r2SCAN gives orthorhombic TcUC2 [Pnma] (+3% shear strain between [001] and [100]) a calculated band-gap energy of 0.00 eV.